First-principles data

orthorhombic TaNbV2N4 [Pmm2, orthorhombic] by MACE-MPA-0 (machine-learned potential) → formation energy per atom -0.95 eV/atom
tetragonal BSi2P [I-42d, tetragonal], at 4 GPa by HSE06 → theoretical smallest valence-to-conduction band gap at the same k-point 0.875 eV
tetragonal Ag4Au2TaNbS8 [P-4m2, tetragonal], -1% biaxial strain in the (001) plane by HSE06 (remark: without LO-TO splitting) → maximum zone-center phonon frequency (no LO-TO splitting) 406 1/cm
trigonal RuIrNiAl3 [P3m1, trigonal], on the lattice of RuCoNiAl3 by PBEsol → phonon-limited basal-plane resistivity at 300 K 7.453 μΩ cm, ρph(300 K) along c 7.011 μΩ cm, electron-phonon coupling strength λ 0.194, mean free path le of conduction electrons at 300 K 30.96 nm
tetragonal MoCuPt [I4mm, tetragonal] by OFR2 → cell volume per atom 13.9 A^3/atom
rhombohedral Ba2SrH3O3Br3 [R3, rhombohedral] by PBEsol → cell volume per atom 20.4 A^3/atom
monoclinic Ca6Te2Se3 [C2/m, monoclinic] by r2SCAN → lowest zone-center optical phonon frequency (negative if imaginary) 71.98 1/cm
hexagonal TaRhRu [P6_3/mmc, hexagonal] by r2SCAN → density of electronic states g(E) within roughly 0.2 eV on either side of the Fermi level 0.467 states/eV per atom
YAu5 [P4/mmm] by HSE06 → theoretical VBM–CBM gap 0.00 eV
orthorhombic SrMg3S4 [Cmmm, orthorhombic] by BEEF-vdW → lowest zone-center optical phonon frequency (negative if imaginary) 79.38 1/cm
monoclinic Mo2GaC [C2/m, monoclinic] by r2SCAN → crystal density 8.434 g/cm^3, average distance from each atom to its closest neighbor 2.243 Å, cell parameter a 5.204 Å, b 3.045 Å, c-axis length 6.921 Å, ∠(a, c) of the conventional cell 100.8 ° [measured: Mo2GaC (P63/mmc): density = 8.79 g/cm³ (theoretical density from lattice parameters)]
rhombohedral VTiCN [R3m, rhombohedral] by LDA → cell volume per atom 8.9 A^3/atom
cubic Zr6InZn [Pm-3, cubic] by r2SCAN → electron-phonon coupling strength λ 0.217, mean free path le of conduction electrons at 300 K 10.40 nm
In7P2As4Sb [R3m] by PET-OMAD-S (machine-learned potential) → formation energy per atom -0.16 eV/atom
trigonal K3Ta2SbO9 [P-3m1, trigonal] by r2SCAN+D3(BJ)-ATM → static dielectric constant 31.5
triclinic ZnCd2Al2S6 [P1, triclinic], on the lattice of ZnCd2Al2Se6 by PBEsol → theoretical VBM–CBM gap 1.67 eV